Computed values

Task: estimate the BEEF-vdW result for Pb4AgAuNi2 [P2/m, #10] (remark: doubtful).
Answer: density of states within about 0.2 eV of the Fermi level 0.636 states/eV per atom

Task: estimate the mBEEF result for InAg4Sc5 [P4/mmm, #123].
Answer: density of states within about 0.2 eV of the Fermi level 0.700 states/eV per atom

Q: What does DFT-HSE06 give for K2BiRuO6 [Fm-3m] (on the lattice of K2NbRuO6)?
A: The density of states within about 0.2 eV of the Fermi level is 0.062 states/eV per atom, the spin polarisation near the Fermi level is 99.95 % and the largest spin moment on one atom is 2.063 μB.

Task: estimate the DFT-HSE06 result for Ir3Cu7 [Cm].
Answer: density of states within about 0.2 eV of the Fermi level 0.344 states/eV per atom

Q: What does DFT-r2SCAN give for Co2Ag2In3Sb3 [P3m1, #156] (P = 8 GPa)?
A: The density of states within about 0.2 eV of the Fermi level is 0.442 states/eV per atom.

Q: What does DFT-r2SCAN give for Zr3GeN [Cmcm, #63]?
A: The density of states within about 0.2 eV of the Fermi level is 0.432 states/eV per atom, the shear modulus (Hill average) is 97.86 GPa, the Young's modulus (Hill average) is 245.3 GPa, the Poisson's ratio (Hill average) is 0.253, the longitudinal speed of sound in a polycrystal is 6.466 km/s and the transverse speed of sound in a polycrystal is 3.716 km/s.

Q: What does DFT-HSE06 give for ZnCo3Ti2 [R-3m, #166]?
A: The density of states within about 0.2 eV of the Fermi level is 0.686 states/eV per atom.

Task: estimate the EV93 result for InCo2Y [Pmma, #51].
Answer: density of states within about 0.2 eV of the Fermi level 1.083 states/eV per atom, spin polarisation near the Fermi level -56.20 % and largest spin moment on one atom 1.676 μB

Task: estimate the DFT-PBEsol result for PtRh6 [C2/m, #12] (+0.8% uniaxial deformation along [010]).
Answer: density of states within about 0.2 eV of the Fermi level 1.380 states/eV per atom, energy relative to the unstrained cell 0.859 meV/atom and uniaxial stress, positive in tension 2.519 GPa

When unstrained SnMn3 (phase not stated) is measured, the ordered moment is 3 μB (for Mn, approximate, non-collinear 120 degree order).
Q: What does OFR2 give for SnMn3 [Fm-3m, #225] (-4.5% uniaxial deformation along [001]) (remark: not the ground state)?
A: The density of states within about 0.2 eV of the Fermi level is 0.822 states/eV per atom, the mean Fermi velocity is 2.118 10⁵ m/s, the spin polarisation near the Fermi level is 33.37 % and the largest spin moment on one atom is 3.009 μB.

Task: estimate the DFT-r2SCAN result for MgLa2FeSe6 [R-3].
Answer: density of states within about 0.2 eV of the Fermi level 0.310 states/eV per atom, spin polarisation near the Fermi level 40.09 % and largest spin moment on one atom 3.517 μB

Q: What does DFT-r2SCAN give for Au2PtLa [C2/c, #15] (P = 3 GPa)?
A: The density of states within about 0.2 eV of the Fermi level is 0.370 states/eV per atom.